Computed values

- PtSi$_{2}$As$_{2}$ in P2$_{1}$, No. 4: r2SCAN meta-GGA ΔH$_{f}$ -0.33 eV/atom
- LiMo2S4 in I4122: r2SCAN meta-GGA (remark: the magnetic order is undecided) magnetic moment 0.00 Bohr magnetons per atom
- Ti$_{2}$Ni$_{2}$In in P4/mbm, No. 127: r2SCAN+rVV10 ΔH$_{f}$ -0.45 eV/atom
- ZnH$_{2}$C$_{4}$O$_{6}$ in C2, No. 5, element: C: r2SCAN, with a core hole average C 1s binding energy (core-hole method) 286.16 eV, span of 1s XPS binding energies over all carbon sites 5.31 eV
- Rb$_{4}$V$_{2}$O$_{7}$ in P$\bar{3}$m1, No. 164: r2SCAN meta-GGA computed electronic band gap 3.82 eV
- NbO2F in Cc: r2SCAN+rVV10 volumetric mass density 4.35 g/cm3, E$_{coh}$ 6.39 eV/atom [measured: NbO2F (Pm-3m): density = 4 g/cm³]
- CsNbB$_{2}$O$_{6}$ in Cm, No. 8: r2SCAN meta-GGA electronic contribution to the dielectric constant 3.22, min ω$_{opt}$(Γ) 55 cm-1, highest Γ-point phonon frequency including LO–TO splitting 1494 cm-1, average polar-mode frequency ⟨ω⟩ 108 cm-1
- HfVGe in I4/mmm, No. 139: r2SCAN meta-GGA v$_{F}$ (rms) 4.52 10⁵ m/s, intermediate plasma frequency ω$_{p}$ normalized to the smallest ω$_{p}$ 2.6
- Zn$_{5}$TeSe$_{4}$ in I$\bar{4}$m2, No. 119: HSE06 hybrid DFT computed direct band gap 2.07 eV
- HgW$_{2}$AsS$_{3}$ in P$\bar{6}$m2, No. 187: HSE06 hybrid DFT computed electronic band gap 1.12 eV
- Cu3Ga4Al in P4/mmm: r2SCAN+rVV10 current spin polarisation (positive for majority spin) 0.0 %, v$_{F}$ (rms) 10.32 10⁵ m/s, ω$_{p}$,min over all directions 6.06 eV, resistivity–mean free path product 10.7 10⁻¹⁶ Ω m², best-axis resistivity scaling figure of merit ρ$_{0}$ × λ 9.6 10⁻¹⁶ Ω m², resistivity times electron mean free path along the axis where the product is largest 13.6 10⁻¹⁶ Ω m²
- (H$_{3}$O)UVO$_{6}$ in P2$_{1}$/c, No. 14: r2SCAN+rVV10 static dielectric constant 13.4
- CsAgO in I4/mmm, No. 139: r2SCAN meta-GGA computed electronic band gap 1.85 eV
- CsMoAsO$_{6}$ in Ima2, No. 46: r2SCAN meta-GGA ΔH$_{f}$ -1.86 eV/atom
- RbClO2 in Cmcm: r2SCAN meta-GGA ΔH$_{f}$ -0.77 eV/atom
- TlAgSe in Pnma: r2SCAN+rVV10 volumetric mass density 8.99 g/cm3, E$_{coh}$ 3.05 eV/atom [measured: density = 8.93 g/cm³ (TiNiSi type, X-ray diffraction)]